Relaxed structures from a DFT study of a free-standing 1.39 nm thick (0001) film of Ti (P63/mmc); 6 atomic layers

They can include metastable forms, forms that only their symmetry keeps from distorting, and reference structures, such as a clean host or a free molecule. Many lattices were held, and may come from another functional.

A film (6 Ti atoms), relaxed in PBEsol:
6
Lattice="2.9357 0 0 1.4679 2.5424 0 0 0 26.6" pbc="T T F"
Ti 2.936 1.695 7.712
Ti 1.468 0.847 9.831
Ti 2.936 1.695 12.177
Ti 1.468 0.847 14.423
Ti 2.936 1.695 16.769
Ti 1.468 0.847 18.888

A film (6 Ti atoms), relaxed in r2SCAN:
6
Lattice="2.9357 0 0 1.4679 2.5424 0 0 0 26.6" pbc="T T F"
Ti 2.936 1.695 7.609
Ti 1.468 0.847 9.772
Ti 2.936 1.695 12.167
Ti 1.468 0.847 14.433
Ti 2.936 1.695 16.828
Ti 1.468 0.847 18.991

A film (6 Ti atoms, net moment 2.2 μB), relaxed in r2SCAN:
6
Lattice="2.9357 0 0 1.4679 2.5424 0 0 0 26.6" pbc="T T F"
Ti 2.936 1.695 7.555
Ti 1.468 0.847 9.753
Ti 2.936 1.695 12.166
Ti 1.468 0.847 14.434
Ti 2.936 1.695 16.847
Ti 1.468 0.847 19.045
